Calculated properties

Task: estimate the r2SCAN+D3(BJ) result for ordered WSe0.25S1.75 [Cm] (remark: doubtful).
Answer: effective mass of electrons 0.54 m_e